Task: estimate the r²SCAN with the RPA's correction result for Heusler Au2HfIn.
Answer: mean formation energy of a set of vacancies (RPA-corrected) 0.66 eV

Q: What does r²SCAN with the RPA's correction give for LaPt (P63/mmc, no. 194)?
A: The mean formation energy of a set of vacancies (RPA-corrected) is 1.94 eV.

Task: estimate the r²SCAN with the RPA's correction result for Heusler Pd2TiSn (Fm-3m, no. 225).
Answer: mean formation energy of a set of vacancies (RPA-corrected) 0.90 eV

Q: What does r²SCAN with the RPA's correction give for LiTiPd2 (Fm-3m, no. 225)?
A: The mean formation energy of a set of vacancies (RPA-corrected) is 1.33 eV.